compound & space group & measured & method & result \\
\hline
CdP₂Si & Pna2₁ & - & r2SCAN meta-GGA & electronic permittivity 9.49 \\
I₂Lu₂OS & P2₁/m & - & r2SCAN meta-GGA & electronic permittivity 4.31 \\
Cu₃Na₃O₂Te & R3̄m & - & r2SCAN meta-GGA & electronic permittivity 7.57; lowest optical vibration -53 cm⁻¹; highest vibration at Γ, with the longitudinal shift 495 cm⁻¹ \\
Nb₂O₅ (niobium oxide) & Cm & - & DFT (PBEsol) & electronic permittivity 5.07; lowest optical vibration at Γ 31 cm⁻¹; highest vibration at Γ, with the longitudinal shift 994 cm⁻¹; largest principal Born charge of Nb 10.51 e; largest principal refractive index 2.30 \\
cubic perovskite F₃HgRb & Pm3̄m & - & r2SCAN meta-GGA & electronic permittivity 2.76; lowest optical vibration at Γ 25 cm⁻¹; highest vibration at Γ, with the longitudinal shift 447 cm⁻¹ \\
ordered Ba₀.₇₅Ca₀.₂₅F₂ & Pm3̄m & - & r2SCAN meta-GGA & electronic permittivity 2.27; lowest optical vibration 74 cm⁻¹; top vibration frequency 369 cm⁻¹ \\
Rb2HgTe2 & Cmc21 & - & r2SCAN meta-GGA & electronic permittivity 6.34 \\
Cs₃Pb₂F₇ (cesium lead fluoride) & Cmc2₁ & - & r2SCAN meta-GGA & electronic permittivity 2.60; lowest optical vibration at Γ 20 cm⁻¹; highest vibration at Γ, with the longitudinal shift 403 cm⁻¹; mean frequency of the polar vibrations 64 cm⁻¹ \\
tetragonal BaO₂ & - & - & DFT (PBEsol) & electronic permittivity 3.67; lowest optical vibration at Γ 161 cm⁻¹; highest vibration at Γ, with the longitudinal shift 916 cm⁻¹ \\
Pb5Te3I4 & P-1 & - & r2SCAN meta-GGA & electronic permittivity 10.44 \\
NaCu2SbS4 & I-42m & - & r2SCAN meta-GGA & electronic permittivity 9.23; lowest optical vibration 60 cm⁻¹; highest vibration at Γ, with the longitudinal shift 356 cm⁻¹; frequency of Cu in step with its own copies 114 cm⁻¹ \\
ZnMoO₄ (zinc molybdenum oxide) & P2/c & - & DFT-LDA & electronic permittivity 6.28; lowest optical vibration at Γ 104 cm⁻¹; highest vibration at Γ, with the longitudinal shift 889 cm⁻¹; total width of the hyperbolic ranges 580 cm⁻¹ \\
KNbWO₆ (potassium niobium tungsten oxide) & P1 & - & r2SCAN meta-GGA & electronic permittivity 4.29; lowest optical vibration 39 cm⁻¹; highest vibration at Γ, with the longitudinal shift 975 cm⁻¹; largest principal refractive index 2.11; largest principal Born charge of Nb 11.26 e \\
Cs-Pt compound Cs₂Pt & P6₃/mmc & - & r2SCAN meta-GGA & electronic permittivity 6.23; lowest optical vibration at Γ 23 cm⁻¹; highest vibration at Γ, with the longitudinal shift 86 cm⁻¹; mean frequency of the polar vibrations 28 cm⁻¹ \\
C₂O₂Tl & C2/m & - & r2SCAN meta-GGA & electronic permittivity 4.32 \\
TlInSe2 & Fd-3m & - & r2SCAN meta-GGA & electronic permittivity 14.82 \\
MoMn₂P₁₂ (molybdenum manganese phosphide) & C2/c & - & r2SCAN meta-GGA & electronic permittivity 19.61; lowest optical vibration at Γ 158 cm⁻¹; highest vibration at Γ, with the longitudinal shift 530 cm⁻¹ \\
Rb₃TaO₄ (rubidium tantalum oxide) & C2 & - & r2SCAN meta-GGA & electronic permittivity 2.50; lowest optical vibration at Γ 55 cm⁻¹; highest vibration at Γ, with the longitudinal shift 834 cm⁻¹ \\
Cs₂PbF₄ (cesium lead fluoride) & Aea2 & - & r2SCAN meta-GGA & electronic permittivity 2.51; lowest optical vibration at Γ 32 cm⁻¹; highest vibration at Γ, with the longitudinal shift 408 cm⁻¹; mean frequency of the polar vibrations 96 cm⁻¹ \\
O₃Rb₂Si & Cmcm & - & r2SCAN meta-GGA & electronic permittivity 2.48; lowest optical vibration 70 cm⁻¹; highest vibration at Γ, with the longitudinal shift 1081 cm⁻¹; width of negative permittivity between 770 and 1250 cm⁻¹ 0 cm⁻¹ \\
Fr2YAcS4 & P-3m1 & - & r2SCAN meta-GGA & electronic permittivity 4.49; lowest optical vibration 34 cm⁻¹; top vibration frequency 277 cm⁻¹ \\
cubic perovskite RbMgF3 & Pm-3m & - & HSE06 hybrid DFT & electronic permittivity 2.10; lowest optical vibration at Γ 146 cm⁻¹; highest vibration at Γ, with the longitudinal shift 489 cm⁻¹ \\
AgP₂SbSe₆ & P2₁ & - & r2SCAN meta-GGA & electronic permittivity 8.80; lowest optical vibration at Γ 34 cm⁻¹; highest vibration at Γ, with the longitudinal shift 482 cm⁻¹ \\
LiBaBr₃ (lithium barium bromide) & Ama2 & - & r2SCAN meta-GGA & electronic permittivity 3.36 \\
NaN₃ (sodium nitride) & R3̄m & electronic permittivity 2.2 & r2SCAN meta-GGA & electronic permittivity 2.27; lowest optical vibration at Γ 124 cm⁻¹; highest vibration at Γ, with the longitudinal shift 2273 cm⁻¹; mean frequency of the polar vibrations 206 cm⁻¹ \\
ScAlSe3 & C2/m & - & r2SCAN meta-GGA & electronic permittivity 6.32 \\
AsO₄Rb₃ & Pnma & - & r2SCAN meta-GGA & electronic permittivity 2.54 \\
orthorhombic Ca₂Ge & - & - & r2SCAN meta-GGA & electronic permittivity 12.81; lowest optical vibration at Γ 74 cm⁻¹; highest vibration at Γ, with the longitudinal shift 231 cm⁻¹ \\
Li8SnO6 & R-3 & - & r2SCAN meta-GGA & electronic permittivity 3.06 \\
3C-GaP & - & electronic permittivity 9.08 & HSE06 hybrid DFT & electronic permittivity 8.92; lowest optical vibration at Γ 362 cm⁻¹; highest vibration at Γ, with the longitudinal shift 402 cm⁻¹ \\
GeTe₅Zn & I4̄ & - & r2SCAN meta-GGA & electronic permittivity 14.57 \\
Cs₂RbGaF₆ (cesium rubidium gallium fluoride) & Fm3̄m & - & r2SCAN meta-GGA & electronic permittivity 2.21; lowest optical vibration at Γ 45 cm⁻¹; highest vibration at Γ, with the longitudinal shift 532 cm⁻¹ \\